Simulation summary

1. Cu [Fm-3m], interstitial carbon atom paired with a substitutional fluorine atom on the copper site, 108-site supercell, pair distance 3.44 Å, no shared host neighbors, C coordinated to 6 Cu: DFT-r2SCAN F off-site displacement 0.44 Å